r2SCAN run on rhombohedral SrPt(CN)2 [R-3m, rhombohedral] finished: magnetic moment = 0.00 μB per atom
r2SCAN run on hexagonal V4InAlC2 [P-6m2, hexagonal] finished: magnetic moment = 0.00 μB per atom
r2SCAN+rVV10 run on TlCuMn2Te3 [Cmme] finished: magnetic moment = 0.00 μB per atom
r2SCAN run on elpasolite Cs2AgInCl6 finished: magnetic moment = 0.00 μB per atom
r2SCAN+rVV10 run on LiMg2InS4 [I-4] finished: magnetic moment = 0.00 μB per atom
r2SCAN run on trigonal CuZn2GaO4 [P-3m1, trigonal] finished: magnetic moment = 0.00 μB per atom
r2SCAN run on rhombohedral PbS [R3m, rhombohedral] finished: magnetic moment = 0.00 μB per atom
PBE run on β-Li3PO4 finished: magnetic moment = 0.00 μB per atom
r2SCAN run on tetragonal Cs2CaF4 [I4/mmm, tetragonal] finished: magnetic moment = 0.00 μB per atom
r2SCAN+rVV10 run on TlAgTe [R-3m] finished: magnetic moment = 0.00 μB per atom
r2SCAN run on Li2HSCl [Pnma] finished: magnetic moment = 0.00 μB per atom
r2SCAN+D4 run on W2TeSeS2 [Pm] finished: magnetic moment = 0.00 μB per atom
r2SCAN+rVV10 run on Ba2BeSe2F2 [Ibam] finished: magnetic moment = 0.00 μB per atom
r2SCAN+D4 run on triclinic SbBr4Cl [P-1, triclinic] finished: magnetic moment = 0.00 μB per atom
r2SCAN+U run on orthorhombic BiCoO3 [Pcca, orthorhombic] finished: magnetic moment = 0.00 μB per atom
r2SCAN run on Mg2MnNCl3 [P3m1] finished: magnetic moment = 0.00 μB per atom